Compound & System & Method & Remark & Al 2p3/2 XPS peak position on a binding-energy scale zeroed at the adsorbate-free surface's vacuum level and calibrated with one measured line [eV] \\
\hline
pristine (0001) facet of α-phase Al$_2$O$_3$ & surface Al atom (bonded to 3 O, and to O of the adsorbate; 0.3 Å above the adsorbate-free surface's top heavy atom) beside intact adsorbed iPrOH, surface concentration Γ = 0.73 nm⁻² & HSE06 ΔSCF on r²SCAN+rVV10 geometries & its calibration, in a metal, may not carry over & 78.51 \\